Calculated properties

## PdF₄ [I4₁md], Au_Pd, 1 of 8 replaced
PET-OMat-S (machine-learned potential) results
substitution energy: 1.71 eV